Computed values

Within r2SCAN meta-GGA, Co2C (dicobalt carbide) (Pnnm) is found to have a net magnetization of 0.00 Bohr magnetons per atom.

Experimentally, FeSbO4 (rutile, P42/mnm) has a density of 6 g/cm³ (powder). Within r2SCAN+U, FeSbO4 (iron antimonate) (P2/c) is found to have a density of 6.12 g/cm3.